## a-Ga-Zn-O (cation ratio Ga:Zn = 1:5), Zn atom (bonded to 4 O; 3.48 Å from the defect) (the lower in coupling of 2 such) at an O vacancy with one H 2.8 Å away (charge -1; as H on metal; the missing O was bonded to 1 Ga and 2 Zn; the metals nearest to the vacant site are Zn at 1.5 Å, Ga at 1.6 Å, Zn at 1.9 Å, Zn at 3.2 Å and Zn at 3.5 Å)
r2SCAN meta-GGA results
remark: such values missed their lab check; a learned potential made the glass; metals trap two of the electrons, and in HSE06 such forms are almost never as stable as charge +1
C_Q(⁶⁷Zn): 6.6 MHz
electric-field-gradient (EFG) asymmetry η: 0.87